Computed values

PdSeS in P3m1, sheet, 5 layers; DFT (LDA); density of states within about 0.2 eV of the Fermi energy 0.357 states/eV per atom